Computed values

hexagonal BeO (P63mc), B4 structure, tensile axis ∥ [0001], uniaxial stress state / PBEsol (remark: not checked against measurements) / critical engineering strain εc at peak tensile stress 10.9 %
gaseous Mo(acac)3, name: tris(acetylacetonato)molybdenum / G0W0@ωB97X-D3(BJ)//ωB97X-D3(BJ) (remark: not checked against measurements) / binding energy of occupied level 25, counted from the highest, with levels of like energy grouped 19.0 eV / binding energy of occupied level 26, counted from the highest, with levels of like energy grouped 22.3 eV / binding energy of occupied level 27, counted from the highest, with levels of like energy grouped 23.7 eV / binding energy of occupied level 28, counted from the highest, with levels of like energy grouped 24.3 eV / binding energy of occupied level 29, counted from the highest, with levels of like energy grouped 31.1 eV
3C-SiC (F-43m) with Zn on 1.56% of the Si sites (7.6×10²⁰ cm⁻³), periodic array of neutral dopants, at the undoped r2SCAN lattice, no spin-orbit coupling / r2SCAN (remark: not checked against measurements; the valence band edge is ill-defined) / theoretical band center of the lowest spin-minority impurity band in the band gap, measured from the valence band maximum 0.14 eV / theoretical low-energy edge of the first minority-channel impurity band in the forbidden gap, referenced to the valence band edge -0.05 eV / theoretical lowest spin-minority gap impurity band, upper edge above the VBM 0.58 eV / electron occupation of the lowest spin-down (minority) impurity band in the gap 92 % / fraction on Zn of the lowest minority-spin impurity band in the gap 18 % / site-projected weight on the neighbors of Zn (lowest in-gap impurity band, minority spin) 40 %
amorphous oxide with a metal composition of In:Ga:Zn = 2:1:1, O atom (of a hydroxyl; neighbours Zn at 2.00 Å (which has 4 O), In at 2.26 Å (5 O), In at 2.40 Å (5 O); H at 0.983 Å; 0.98 Å from the defect) at interstitial H (charge +1; as a hydroxyl; nearest metals Zn at 2.6 Å, In at 2.7 Å, In at 3.0 Å, In at 3.0 Å and In at 3.0 Å), broadening width 1 eV, energies corrected to reproduce the experimental peak in ZnO / r²SCAN with half a core hole (remark: such values missed their lab check; a learned potential made the glass; includes a lasting rearrangement of the glass) / X-ray absorption onset E_onset at the O K edge (0.25 Mb criterion) 533.03 eV / O K-edge absorption centroid position in the 528–548 eV window 539.96 eV / O K-edge XAS peak position (1st of 2 peaks) 539.8 eV / absorption peak position E_peak at the O K edge (peak 2 of 2) 545.6 eV
gaseous MnBr(CO), name: bromo(carbonyl)manganese / G0W0@ωB97X-D3(BJ)//ωB97X-D3(BJ) (remark: not checked against measurements) / binding energy of occupied level 7, counted from the highest, with levels of like energy grouped 11.3 eV / binding energy of occupied level 8, counted from the highest, with levels of like energy grouped 11.5 eV / binding energy of occupied level 9, counted from the highest, with levels of like energy grouped 11.6 eV / binding energy of occupied level 10, counted from the highest, with levels of like energy grouped 12.1 eV / binding energy of occupied level 11, counted from the highest, with levels of like energy grouped 12.2 eV / binding energy of occupied level 12, counted from the highest, with levels of like energy grouped 15.7 eV
amorphous oxide with a metal composition of In:Ga:Zn = 4:1:1, O atom (bonded to 4 In; to 3 In without the defect; 3.08 Å from the defect) at an O vacancy holding one H (charge +1; as H on metal; the missing O was bonded to 3 In; nearest metals In at 2.1 Å, In at 2.2 Å, In at 2.9 Å, In at 3.7 Å and In at 3.7 Å) / r2SCAN (remark: not checked against measurements; a learned potential made the glass; without the cell's charged background, about 0.2 eV higher per unit of positive charge; with the core hole its sign may differ) / initial-state ΔBE(O 1s) vs. the O mean in the defect-free film -0.48 eV / O 1s binding energy shift in the initial-state approximation, relative to the same atom without the defect 0.09 eV
transition state for diffusion of F into the Ni-terminated δ-Ni2Si(100) surface, axes b < a < c, the most weakly bound atom of an adsorbed layer of 5.7 F atoms/nm² (3 per cell), with the others left on the surface, between its most stable site on the surface and that up to 2.15 Å deep / rev-vdW-DF2 (remark: the saddle leads to a state with another adatom moved) / maximum displacement of a substrate atom due to all F atoms in the supercell 1.43 Å / E_strain of the host lattice (whole cell, due to all F atoms) 1.50 eV
a-InZnO (In:Zn = 5:1), O atom (bonded to 4 In at 2.07 to 2.33 Å), quenched, defect-free, sample ID 7 / LAK on r²SCAN geometries (remark: such values missed their lab check; a learned potential made the glass) / ¹⁷O QCC (C_Q) -3.30 MHz
a-InGaO (In:Ga = 2:1), In atom (neighbours O at 2.12, 2.18, 2.19, 2.24 and 2.37 Å; H at 1.79 Å; nearest metal In at 3.20 Å; 1.79 Å from the defect) at an O vacancy holding one H (charge -1; as H on metal; the missing O was bonded to 2 In and 1 Ga; nearest metals Ga at 1.6 Å, In at 1.9 Å, In at 2.4 Å, In at 3.1 Å and Ga at 3.1 Å) / HSE06 on r²SCAN geometries (remark: such values missed their lab check, which had only other elements; a learned potential made the glass; metals trap two of the electrons, and in HSE06 such forms are almost never as stable as charge +1) / ¹¹⁵In NMR quadrupolar coupling parameter C_Q -248 MHz / electric-field-gradient (EFG) asymmetry η 0.45
clean silicon (001) surface with the 2×1 reconstruction, reaction GeH3C4H9(g) → GeH2C4H9* + H* (dissociative adsorption) at neighbouring atoms of two dimers in one row (bare Si and bare Si), 2.36 nm² surface cell / r²SCAN+rVV10 (remark: a state with two lone dangling bonds may have a lower, spin-polarized form) / d(Ge–Si) of the new bond in the product 2.39 Å / d(H–Si) of the new bond in the product 1.49 Å
zincblende InP, chromium dopant on an indium site (Cr_In), defect conc. 1E20/cm³, zero charge, 3 unpaired e⁻ / PBEsol (partly with r²SCAN force constants) + T-matrix and Boltzmann transport (remark: the same calculation in r2SCAN missed its lab check; leaves out scattering by the defect's spin or reorientation; rough, as its electronic state depends on the k-points; sensitive to a small gap between the defect's levels) / thermal conductivity (lattice part, 200 K) 14.1 W/m·K / thermal conductivity (lattice part, 400 K) 9.49 W/m·K / thermal conductivity (lattice part, 600 K) 7.12 W/m·K
hexagonal Pd2Si (P-62m), titanium hopping between interstitial positions / optB86b-vdW on r²SCAN geometries (remark: not checked against measurements) / energy barrier for migration parallel to [001] 2.45 eV / upper bound on the migration barrier for three-dimensional diffusion 3.51 eV / highest saddle-point energy along the Ti diffusion path relative to bulk Ti 2.57 eV